Within r2SCAN+rVV10//rev-vdW-DF2, the reaction Ru(C6H6)(tmm)* → Ru(CH2C(CH)CH2)(C6H6)* + H* on Ru(0001) precovered with 10.1 O per nm² (1.59 nm² cell, tmm: trimethylenemethane) (remark: the same calculation in rev-vdW-DF2 missed its lab check on clean surfaces' barriers; any barrier to entering the layer is left out) is found to have an energy of the transition state relative to the gas-phase reactant of -0.24 eV. HCOOH* → COOH* + H* on Ir(111) already carrying 2.9 × 10¹⁴ PF3/cm² (in-plane cell area 1.03 nm²) was studied in optB88-vdW//rev-vdW-DF2 (remark: the same calculation in rev-vdW-DF2 missed its lab check on clean surfaces' barriers; any barrier to entering the layer is left out), where its energy of the transition state relative to the gas-phase reactant equals -0.16 eV. the dissociation of adsorbed BH3 into adsorbed BH2 and H on Cl-precovered Rh(211) (5.6 Cl atoms per nm²) (in-plane cell area 1.07 nm²) was studied in RPBE//rev-vdW-DF2 (remark: any barrier to entering the layer is left out; the top lies below the separated reactants or products), where its energy of the transition state relative to the gas-phase reactant equals -1.01 eV. Within r2SCAN+rVV10//rev-vdW-DF2, the reaction Mo((CH3)3CN)2(N(CH3)2)2* → Mo(CH3C(CH2)(CH3)N)((CH3)3CN)(N(CH3)2)2* + H* on Mo(321) precovered with 1.8 (CH3)3CN per nm² (in-plane cell area 1.67 nm²) (remark: the same calculation in rev-vdW-DF2 missed its lab check on clean surfaces' barriers) is found to have an energy of the transition state relative to the gas-phase reactant of -3.85 eV and an energy of the transition state less that on the clean surface, both relative to the gas of 0.88 eV.